Simulation summary

Crystal & Symmetry & System & Theory & Mean nearest-neighbour (NN) spacing [Å] & Shortest center-to-vertex distance in the Zn coordination polyhedron [Å] & Longest Zn bond length in the first coordination shell [Å] \\
\hline
wurtzite ZnO & P63mc & +3.6% shear strain between [1-100] and [0001] & GGA-PBE & 2.002 & 2.002 & 2.012 \\